the reaction CH3NCCH2* → CH2CNCH2* + H* on Si-terminated CoSi2(111) | harmonic transition-state theory on optB88-vdW//rev-vdW-DF2 (remark: the same calculation in rev-vdW-DF2 missed its lab check on barriers) | log10 of the forward rate constant in s⁻¹ at 200 °C -2.1 | log10 of the forward rate constant in s⁻¹ at 300 °C 0.4 | log10 of the forward rate constant in s⁻¹ at 400 °C 2.2 | log₁₀(k_−1/s⁻¹), reverse step, per site with θ = 1 for each reacting adsorbate, T = 300 °C 9.5 | common logarithm of the reaction probability per molecule striking the surface from the gas at 300 °C 0.0
Al0.67Sc0.33N (wurtzite), Y content 16.7% of cation sites, (0001)-oriented film at -3% biaxial strain, single Al24Sc16Y8N48 special quasirandom structure, monodomain | DFT (PBEsol) (remark: the same calculation in r2SCAN+rVV10 missed its lab check) | d33,f along the film normal 11.01 pm/V
wurtzite CoO(0001) with 5.7 bridging OH per nm² (a model of cobalt's native oxide) versus amorphous SiO2 with 4.1 OH per nm², initial uptake of HfCl4 after the inhibitor aniline (100 Pa; a layer with a one-molecule gap in each cell wherever it stays), gas-phase precursor at a pressure of 10 Pa | transition-state theory on optB88-vdW//r2SCAN+rVV10 (no better than guessing on published processes) (remark: r2SCAN+rVV10 missed its lab check on sticking probabilities; first steps on ideal surfaces, not a film's selectivity; one patch of a glass that a learned potential made; the slab has a lower form; this approach missed its lab check on selectivity; this method nearly closes the oxide's gap; uptake on oxidised Co may be too high) | log10 of the uptake rate ratio, surface-oxidized Co versus SiO2, 150 °C 0.0
diamond (C), N substitutional paired with a C interstitial, lowest-energy configuration for each charge state | hybrid DFT (HSE06) | relaxation volume in charge state +1 with the Fermi level at the valence band maximum 9.6 Å³ | trace of the relaxation volume tensor for q = +1, EF at the CBM 10.5 Å³ | biaxial strain coefficient of the defect formation energy ((001) plane, tensile positive), lowest value over all orientations, charge state +1, Fermi energy at the valence-band edge -742 meV/% | biaxial strain coefficient of the defect formation energy ((001) plane, tensile positive), highest value over all orientations, charge state +1, Fermi energy at the valence-band edge -154 meV/% | lowest slope of formation energy vs. tensile strain among defect orientations, uniaxial stress along [110], charge +1, Fermi level at the valence band maximum -368 meV/% | upper limit over orientations of the formation energy vs. tensile strain slope, uniaxial stress along [110], charge +1, Fermi energy at the valence band edge -60 meV/%
the reaction Ni(tmeda)Cl2* → Ni(CH3N(CH3)CH2CHN(CH3)CH3)Cl2* + H* on Si-terminated NiSi2(111), tmeda: tetramethylethylenediamine | harmonic transition-state theory on RPBE//rev-vdW-DF2 (remark: may be bound too weakly, as this method favours another spin; a much lower path may exist; it probably has a faster way to split) | log10 of the forward rate constant in s⁻¹ at 200 °C -8.5 | log10 of the forward rate constant in s⁻¹ at 300 °C -4.6 | log10 of the forward rate constant in s⁻¹ at 400 °C -1.8 | log₁₀(k_−1/s⁻¹), reverse step, per site with θ = 1 for each reacting adsorbate, T = 300 °C 5.2 | common logarithm of the reaction probability per molecule striking the surface from the gas at 300 °C -20.0
diamond cubic Si (Fd-3m), interstitial Hf, charge +2, spin 1, about C3v symmetry, nucleus: Si with 4 Si at 2.35 to 2.52 Å and 1 Hf at 2.78 Å, 2.78 Å from the atom with the most spin, mean of 3 alike | r2SCAN on HSE06 geometries (remark: the ground state is unsure; the isotropic part lacks core polarization) | isotropic hyperfine constant a(²⁹Si) 1.96 MHz | axial spin-dipolar term b of the ²⁹Si A-tensor (A∥ = a_iso + 2b) -2.43 MHz
substitutional Cl at the O site in low-density amorphous InGaZnO4 (ρ = 5.53 g/cm³) | HSE06 (relaxed in HSE06) (remark: a learned potential made the glass; not checked against measurements; some of its traps are shallow in r2SCAN, and may ionise in a larger cell) | SD of the (+1/-1) CTL over sites 0.11 eV
hydroxylated α-cristobalite SiO2(101) (single silanols, 4.9 OH/nm²), C atom (in C12H29HfO4; bonded to H, O and 2 C; C-O 1.43 Å, C-C 1.52 Å; one of 3 alike) of reacted Hf(OiPr)4 (turned into C12H29HfO4 (with H from the slab, on O)), adsorbed at an areal density of 0.61/nm² | r2SCAN+rVV10 (remark: other products may be lower) | bonded C–H distance 1.10 Å | height above the topmost non-hydrogen atom of the adsorbate-free surface 1.9 Å
amorphous In-Zn mixed oxide with a molar In-to-Zn ratio of 1:3, O atom (bonded to 1 In and 3 Zn; 2.74 Å from the defect) at interstitial H (charge -1; as H on metal; nearest metals Zn at 1.6 Å, Zn at 1.9 Å, In at 2.7 Å, Zn at 2.9 Å and Zn at 2.9 Å) | DFT (r2SCAN) (remark: not checked against measurements; a learned potential made the glass; usually not the lowest form at this charge; includes a lasting rearrangement of the glass; without the cell's charged background, about 0.2 eV higher per unit of positive charge; with the core hole its sign may differ) | ΔEB(O 1s, initial state) with respect to the pristine-film O average -0.08 eV | initial-state chemical shift of the O 1s XPS binding energy from the same atom's defect-free value 0.01 eV
amorphous HfO2 with 6.7 OH per nm², reaction O-[C3H9Si]* + Hf(NEtMe)4 → O-Hf(NEtMe)3* + [C3H9Si]NEtMe (Hf(NEtMe)4 = tetrakis(ethylmethylamido)hafnium) at a full inhibitor layer of (dimethylamino)trimethylsilane (bound by SiMe3(NMe2) + H* → SiC3H9* + C2H7N; 2.5 per nm²), 1.19 nm² cell, gas at 10 Pa | transition-state theory on r2SCAN+rVV10 (remark: not checked against measurements; one patch of a glass that a learned potential made; with estimated vibrations) | log10 of the pre-exponential factor for the reaction from the adsorbed state in s⁻¹ at 250 °C 12.6 | log10 of the first-order rate constant for reaction of the adsorbed species, in s⁻¹, at 250 °C -18.3
β-Si3N4, B_i migration, path: the lowest for long-range travel along one line, charge -1 | DFT (PBEsol) (remark: a rival form or path lies close; not checked against measurements) | ΔVm (> 0 if the migration barrier rises under compression) 3.9 Å³ | ∂Em/∂ε_biax in the (001) plane, tensile strain positive -432 meV/% | minimum strain derivative of the migration barrier over orientations, uniaxial stress along [100] (tensile strain positive) -215 meV/% | max. dE_m/dε over orientations (uniaxial stress ∥ [100], tensile ε > 0) -44 meV/%
amorphous 1:1:4 indium-gallium-zinc oxide, Ga atom (bonded to 4 O at 1.79 to 1.89 Å), defect-free, melt-quenched sample 3 | HSE06 on r2SCAN geometries (remark: such values missed their lab check; a learned potential made the glass; the sign means little, as η is near 1) | C_Q (e²qQ/h) of ⁷¹Ga 11.6 MHz
iPrOH adsorbed on bare θ-TaN(0001), ending in Ta, non-dissociative adsorption, θ = 1.12 nm⁻² | rev-vdW-DF2 (remark: the surface is metastable, as it has a lower form; at best metastable, as a reacted form is lower in r2SCAN+rVV10) | d_min(O_ads-Ta_surf) 2.18 Å
bare Ru(0001), surface Ru atom (bonded to 9 Ru, and to C and Si of the adsorbate; 0.1 Å above the adsorbate-free surface's top heavy atom) beside the adsorbed product of the step SiMe3* → SiMe2* + Me* (earlier: SiMe3(NMe2) dissociates at its bond to NMe2), coverage 0.99 per nm² | r2SCAN+rVV10 (remark: the product may have lower forms) | lower end of the Ru–Ru bond-length range 2.60 Å | length of the longest ruthenium–ruthenium bond 2.76 Å | Ru–C bond length to the adsorbate 2.56 Å | Ru–Si bond length to the adsorbate 2.64 Å
ScAl3 (Pm-3m), dissolved Ge, element-rich limits at μi = μi(pure element) or where a vacancy formation energy reaches zero, other compounds neglected | RPBE on r2SCAN geometries (remark: the same calculation in r2SCAN missed its lab check) | equilibrium Ea for Al-vacancy-assisted diffusion from the ground-state site, Al-rich 2.15 eV | Sc-rich equilibrium activation enthalpy of diffusion via V_Al, with its most stable site as the zero of energy 1.57 eV
PtSi (Pnma), free-standing 0.44 nm diameter [001] nanowire, 6 atoms per repeat, as Pt3Si3, 300 K, current along the wire | RPBE on rescaled r2SCAN geometries (remark: not checked against measurements; partly reconstructed from the ideal cut) | ballistic conductance at E − EF = -0.2 eV 0.245 G₀ | ballistic conductance at E − EF = -0.1 eV 0.0060 G₀ | ballistic conductance at E − EF = +0.1 eV 0.0030 G₀ | ballistic conductance at E − EF = +0.2 eV 0.126 G₀